Simulation summary

According to PBEsol ΔSCF on r2SCAN+rVV10 geometries, a Ti atom (in I3Ti; bonded to 3 I, and to 2 O of the surface) of reacted TiI4 (split into I3Ti (on O and Zr) and I (on Zr)) on bare monoclinic ZrO2(-111) (coverage 0.75 per nm²) (remark: its lab check passed, but had no case like this; its calibration, in a metal, may not carry over; other products may be lower; less sure, as electrons probably drifted into a level that the hole pulls down; less sure for a transition metal in a compound) has a core-level Ti 2p3/2 binding energy (from the vacuum level of the adsorbate-free surface, calibrated to one measured line) of 461.78 eV.

According to harmonic transition-state theory on rev-vdW-DF2, RuOF4* → RuF4* + O* on Ru(0001) precovered with 5.9 CH3/nm² (slab cell with a surface area of 1.02 nm²) (remark: this method missed its lab check on clean surfaces' barriers; any barrier to entering the layer is left out; may be too fast, as any rise to the separated fragments isn't counted) has a log10 of the reaction probability per collision from the gas (300 °C, if the layer doesn't block it) of 0.0.

According to transition-state theory on RPBE//r2SCAN+rVV10, the reaction O-SiH(NMe2)2* + NH3 → O-Si(NH2)(NMe2)2* + H2 (co-reactant's ligand exchange; following O-H* + SiH(NMe2)3 → O-SiH(NMe2)2* + HNMe2; the grafted Si is bonded to one O of the surface) on SiO2(101) (α-cristobalite, 4.9 single silanols/nm²) (A_cell = 1.63 nm²) (remark: r2SCAN+rVV10 missed its lab check on barriers; a higher saddle may lie on the way) has a log10 of the rate constant of crossing the barrier in s⁻¹ (from the adsorbed state, 300 °C) of -4.0 and a log10 of the rate constant of crossing the barrier in s⁻¹ (from the adsorbed state, 400 °C) of -1.8.

According to harmonic transition-state theory on rev-vdW-DF2, the reaction Cu(C2H5)* → Cu* + C2H5* on Al/Cu-terminated η2-CuAl(001) (axes b < c < a) (remark: this method missed its lab check on barriers) has a log10 of the forward rate constant in s⁻¹ (200 °C) of 6.3, a log10 of the forward rate constant in s⁻¹ (300 °C) of 7.5, a log10 of the forward rate constant in s⁻¹ (400 °C) of 8.3 and a log10 of the backward rate constant in s⁻¹ (300 °C, per site at unit coverages) of 7.7.

At the RPBE-D3(0) on r2SCAN+rVV10 geometries level, one H2O molecule on free-standing monolayer h-BN with a 16-atom hole (four rings, fused as in pyrene) whose 10 rim atoms each carry one H (the relaxed defect's two sides differ, and one is called the upper) (remark: r2SCAN+rVV10 missed its lab check on the few such cases measured) shows an adsorption energy (in its physisorption well on the upper side, negative if bound) of -0.350 eV.

At the transition-state theory with Eckart tunneling on ωB97M-V//ωB97X-D3(BJ) level, the gas-phase protolysis Pt(CH3O)(MeCp)(CH3)2 + CH3OH → Pt(CH3O)2(MeCp)(CH3) + CH4 (remark: this method missed its lab check on rates; part of the path wasn't followed, so the barrier may be higher) shows a log10 of the rate constant in cm³ molecule⁻¹ s⁻¹ (100 °C, high-pressure limit) of -37.6, a log10 of the rate constant in cm³ molecule⁻¹ s⁻¹ (200 °C, high-pressure limit) of -32.7, a log10 of the rate constant in cm³ molecule⁻¹ s⁻¹ (300 °C, high-pressure limit) of -29.5 and a log10 of the rate constant in cm³ molecule⁻¹ s⁻¹ (400 °C, high-pressure limit) of -27.3.

At the DFT-r2SCAN level, a Ga atom (bonded to 5 O; 3.69 Å from the defect) at interstitial H (charge -1; as H on metal; nearest metals Ga at 1.5 Å, Ga at 2.6 Å, Ga at 2.7 Å, In at 2.8 Å and Ga at 3.1 Å) in amorphous indium-gallium oxide (1:5 In:Ga) (remark: not checked against measurements; a learned potential made the glass; usually not the lowest form at this charge; includes a lasting rearrangement of the glass; without the cell's charged background, about 0.2 eV higher per unit of positive charge; with the core hole its sign may differ) shows an initial-state Ga 1s binding-energy shift (relative to its element's mean in the defect-free film) of -0.17 eV and an initial-state Ga 1s binding-energy shift (relative to the same atom without the defect) of -0.04 eV.

According to PBE0-D3(BJ)//ωB97X-D3(BJ), the gas-phase reaction W(CH3O)F5 + CH3OH → W(CH3O)2F4 + HF (remark: the same calculation in ωB97M-V missed its lab check on transition metals' reaction enthalpies) has a reaction enthalpy at 298 K of -8.2 kJ/mol.

According to r2SCAN+rVV10, the polar Pca2₁ phase of Hf0.5Zr0.5O2 with 6.25 cat.% Gd and compensating vacancies on 1.56% of O sites (epitaxially strained to the (001) plane of the polar phase at +2% biaxial strain, in its own lowest-energy orientation, single Hf15Zr15Gd2O63 SQS) (remark: not checked against measurements) has an energy relative to the polar Pca21 film of -14.4 meV per formula unit.

According to optB86b-vdW on r2SCAN geometries, rhenium diffusion by exchange with a vacancy in tantalum nitride (P-62m) (on the Ta sublattice, in a pair with one Ta vacancy) (remark: not checked against measurements; may not be converged with the cell's size) has a solute-vacancy binding energy (positive if they attract) of 0.66 eV.

According to HSE06 ΔSCF on r2SCAN+rVV10 geometries, a surface As atom (bonded to 2 Ga, and to O of the adsorbate; 0.2 Å above the adsorbate-free surface's top heavy atom) beside intact adsorbed RuO4 on bare GaAs(110) surface (surface coverage 0.74 nm⁻²) (remark: its lab check passed, but had no case like this; partly dissociated, with a bond stretched by over 18%; its calibration, in a metal, may not carry over; a bond of the surface opens) has a core-level As 3d5/2 binding energy (from the vacuum level of the adsorbate-free surface, calibrated to one measured line) of 46.25 eV.

At the PBE0-D3(BJ)//ωB97X-D3(BJ) level, the gas-phase protolysis RuOF4 + (CH3)3CNH2 → RuO((CH3)3CNH)F3 + HF (remark: the same calculation in ωB97M-V missed its lab check on transition metals' reaction enthalpies) shows a reaction enthalpy at 298 K of -109.7 kJ/mol.

At the RPBE//rev-vdW-DF2 level, the reaction Hf(CH3)2Cp2(g) + SiHCl3(g) + 8 H2(g) → HfSi(s) + 9/2 C2H4(g) + 3 CH4(g) + 3 HCl(g) (remark: this method missed its lab check, putting depositions too far uphill) shows an electronic reaction energy of -1.19 eV, a reaction free energy with each gas at 1 bar (200 °C) of -1.35 eV, a reaction free energy with each gas at 1 bar (300 °C) of -1.58 eV and a reaction free energy with each gas at 1 bar (400 °C) of -1.78 eV.

According to DFT-r2SCAN, an In atom (bonded to 4 O; 3.12 Å from the defect) at interstitial H (charge -1; as H on metal; nearest metals In at 1.9 Å, In at 2.8 Å, In at 2.8 Å, In at 3.1 Å and In at 3.5 Å) in non-crystalline In2O3 (remark: such values missed their lab check, which had only other elements; a learned potential made the glass; usually not the lowest form at this charge) has a quadrupole coupling C_Q of ¹¹⁵In of -194 MHz and a field-gradient asymmetry η of 0.64.

At the r2SCAN+rVV10 level, the etch step Cl(g) → Cl (on its neighbour Si), with none of the surface's bonds parted (the first reaction of Cl• near the Si-Si back bond of (*Ge)(*GeCl)(*Si)SiCl) on Si0.5Ge0.5(100)-(2×1), with one Cl on each dimer atom (1.22 nm² cell) (remark: its electronic state is in doubt; one random arrangement of the alloy; without the halogen atom's spin-orbit coupling) shows a zero-point correction to the reaction energy (from the separated reactants to the product) of 0.01 eV.

According to r2SCAN with HSE06 band edges, interstitial Pd in zinc-blende CdS (F-43m) (remark: a lower state may be missing; less sure for a partly filled d or f shell; a charge may not be stable) has a transition level above valence band (+2/+1) of 0.20 eV and a transition level below conduction band (+2/+1) of 1.90 eV.

At the r2SCAN+rVV10 level, Zn/Mo co-substituted GaN in the layered hexagonal phase, kept flat, with cation-site fractions of 25% and 8.33%, respectively (zero pressure, one Ga32Zn12Mo4N48 SQS) shows an effective coordination number of Ga of 3.6, a mean bond length of Ga of 1.944 Å, an effective coordination number of Mo of 3.7, a mean bond length of Mo of 1.902 Å, an effective coordination number of Zn of 3.6 and a mean bond length of Zn of 2.017 Å.

According to PBEsol on HSE06 geometries, the Al_{La}–Y_{La} pair in hexagonal lanthanum oxide (P-3m1) (charge -1, spin 1/2, about Cs symmetry, nucleus: La with 7 O at 2.34 to 2.74 Å, 3.98 Å from the atom with the most spin, mean of 2 alike) has a net spin on the atom (in its Voronoi cell) of 0.008 electrons.

According to optB88-vdW//rev-vdW-DF2, SiH3CH3 adsorbed on Cl-precovered (9.5 nm⁻²) Si-terminated NiSi2(111) (slab cell with a surface area of 1.15 nm²) (remark: the same calculation in rev-vdW-DF2 missed its lab check on clean surfaces; the surface itself rearranges) has an adsorption energy (negative if bound) of -0.33 eV and a change in adsorption energy from the clean surface (positive if weaker) of 0.01 eV.

At the RPBE on rescaled r2SCAN geometries level, an additional O atom in a-TaC (mean over supercells, 50 % occupancy of the lowest-energy site vs. ideal triplet O2 gas) (remark: not checked against measurements; the glass itself settled at a site, which makes this unsure; a most stable site has a host atom moved to another place, and a lower one may have been missed; a site's energy may be too low, if the glass itself settled; a learned potential made the glass) shows a log10 of the gas pressure in bar (25 °C) of -102.7, a log10 of the gas pressure in bar (100 °C) of -80.2 and a log10 of the gas pressure in bar (400 °C) of -40.4.

According to LAK on r2SCAN geometries, an O atom (bonded to 3 Ga; 3.18 Å from the defect) at interstitial H (charge -1; as H on metal; nearest metals Ga at 1.5 Å, Ga at 2.5 Å, Ga at 2.8 Å, Ga at 3.2 Å and Ga at 3.4 Å) in non-crystalline Ga2O3 (remark: such values missed their lab check; a learned potential made the glass; usually not the lowest form at this charge) has a quadrupole coupling C_Q of ¹⁷O of 4.69 MHz.

At the ωB97M-V/SMD//B3LYP-D4 level, the wet-etch reaction in which HF in water breaks the Si-Si bond of silicon modeled as a SiF3-SiH(SiH3)2 cluster (3 extra explicit H2O, [etchant] = 1 M, associative pathway) (remark: this method missed its lab check; B3LYP-D4 and ωB97M-V disagree, so the saddle may be misplaced; a lower path may exist) shows a Gibbs energy barrier at 25 °C (largest rise from the reactants or any minimum reached first) of 83.5 kJ/mol, a log10 of the Eyring rate per bond in s⁻¹ (25 °C, 1 mol/L of etchant) of -1.8 and a log10 of the second-order Eyring rate constant per bond in L mol⁻¹ s⁻¹ (25 °C, dilute limit) of -1.8.

At the DFT-r2SCAN level, Sb on Ru's site in amorphous Ru50Ta50 (mean over sites) (remark: not checked against measurements; a learned potential made the glass; only 2 sites gave a value) shows a substitution energy (against bulk Sb and bulk Ru) of 0.61 eV.

According to r2SCAN ΔSCF on HSE06 geometries, a Ga atom (bonded to 3 N at 1.91 to 1.93 Å and 1 O at 2.03 Å; bonded to the added O; 1.0 Å into the GaN from the interface at the Ga face (0001) of GaN) at an N vacancy with added O (charge +1; 1.6 Å into the GaN from the interface at the Ga face (0001) of GaN) in a stack of pseudomorphic Al0.25Ga0.75N on GaN(0001) (remark: atoms' shifts narrowly missed their lab check; one small model of the interface; the alloy is an ordered stand-in) has a core-level Ga 2p binding-energy shift (relative to the mean line inside the GaN without the defect) of 0.95 eV.

According to r2SCAN+rVV10, the reaction I(g) → I(surface) on I/Au(100) with 0.7 I atoms nm⁻² adsorbed on the originally clean surface (1.34 nm² slab cell) (remark: this method missed its lab check) has a mean reaction energy (from zero up to this coverage) of -2.57 eV.

According to r2SCAN with half a core hole, an O atom (neighbours Ga at 1.84 Å (which has 4 O), Ga at 1.86 Å (4 O), Ga at 1.94 Å (3 O); 3.18 Å from the defect) at an O vacancy (charge 0; the missing O was bonded to 2 Ga and 1 Zn; nearest metals Zn at 1.6 Å, Ga at 1.6 Å, Ga at 2.7 Å, Zn at 3.7 Å and Ga at 3.7 Å) in amorphous gallium-zinc oxide (1:1 Ga:Zn) (remark: such values missed their lab check; a learned potential made the glass) has a shift of the onset of the O K-edge absorption (relative to the same atom without the defect) of -0.61 eV and a shift of the centroid of the O K-edge absorption (relative to the same atom without the defect) of -0.07 eV.

According to HSE06 + transition-state theory with r2SCAN prefactors, H_i in amorphous SnO2 (number of atoms: 156, sample index: 3) (remark: a learned potential made the glass; the activation energy is too high, to judge by measurements on In-Ga-Zn oxides) has an activation energy of the defect's diffusivity (charge +1, 100 to 400 °C) of 1.10 eV and a log10 of the diffusivity's Arrhenius prefactor in cm²/s (charge +1, 100 to 400 °C) of -2.5.

According to ωB97M-V//ωB97X-D3(BJ), the gas-phase ligand exchange Ti(CH3)2Cp2 + SiH3N(CH3)2 → Ti(N(CH3)2)(CH3)Cp2 + SiH3CH3 has a Eckart tunneling factor at the highest transition state (100 °C) of 1, a Eckart tunneling factor at the highest transition state (200 °C) of 1, a Eckart tunneling factor at the highest transition state (300 °C) of 1 and a Eckart tunneling factor at the highest transition state (400 °C) of 1.

According to RPBE on PBEsol geometries, Cr_Ta at the 1/2⟨111⟩ edge dislocation in tantalum (Im-3m) (b = 1/2⟨111⟩, ξ ∥ ⟨112⟩, (110) glide plane, defect repeated periodically every 8.0 Å along the line) (remark: the same calculation in r2SCAN missed its lab check) has a binding energy to the dislocation (positive if they attract) of 0.56 eV.

At the PBEsol ΔSCF on HSE06 geometries level, a Ga atom (bonded to 3 O at 1.81 to 1.84 Å and 1 N at 1.91 Å; bonded to the added N; 4.9 Å into the amorphous InGaZn4O7 from the interface) at N on O's site with added H (charge 0; 6.8 Å into the amorphous InGaZn4O7 from the interface) in a stack of a-HfO2 on a-InGaZn4O7 (remark: atoms' shifts narrowly missed their lab check; one small model of the interface) shows a core-level Ga 2p binding-energy shift (relative to the mean line inside the amorphous InGaZn4O7 without the defect) of -0.51 eV, an initial-state part of the Ga 2p shift (relative to the mean line inside the amorphous InGaZn4O7 without the defect) of -0.33 eV and a final-state (screening) part of the Ga 2p shift (relative to the mean line inside the amorphous InGaZn4O7 without the defect) of -0.18 eV.

According to LC-ωPBE-D3(BJ)/SMD//B3LYP-D4, the aqueous oxidation of the Si-Ge bond of SiH2-Ge on an edge of a ten-atom cage cut from silicon and capped with H, as on a (100) face, with Si elsewhere (a cluster model of SiGe) by peracetic acid (+3 explicit H2O, 1 M etchant, 1-step oxidation) (remark: this method missed its lab check; a structure keeps a stray imaginary mode; ωB97M-V's barriers for Ge and SiGe are far above those from measured etch rates) has a Gibbs energy barrier at 25 °C (largest rise from the reactants or any minimum reached first) of 137.6 kJ/mol and a log10 of the Eyring rate per bond in s⁻¹ (25 °C, 1 mol/L of etchant) of -11.3.

According to r2SCAN+rVV10, Al substituting for Mo at the coincidence interface of tetragonal MoSi2(110) with two sheets of graphene (one solute atom per 0.71 nm², matched at 4:13 surface cells, rotated by 13.9°, graphene strained by 2.1% and 1.8%) (remark: not checked against measurements; an idealized interface, with no sites tried inside the graphene) has a segregation energy from a substitutional site in bulk MoSi2 (negative if bound) (most stable site) of -3.03 eV.